Simulation summary

Q: What does harmonic transition-state theory on r²SCAN+rVV10//rev-vdW-DF2 give for splitting of Ru(CH$_{2}$CHCH$_{2}$)$_{2}$* into co-products Ru(CH$_{2}$CHCH$_{2}$)* and CH$_{2}$CHCH$_{2}$* on the (0001) face of ruthenium (remark: the same calculation in rev-vdW-DF2 missed its lab check on barriers; the barrier may be far too high, as the path may not begin at the reactant's lowest pose)?
A: The log10(k$_{f}$/s⁻¹) at 200 °C is 5.5, the log10(k$_{f}$/s⁻¹) at 300 °C is 6.9, the log10(k$_{f}$/s⁻¹) at 400 °C is 7.8 and the base-10 logarithm of the per-site reverse rate constant in s⁻¹ at 300 °C and unit coverages is 5.3.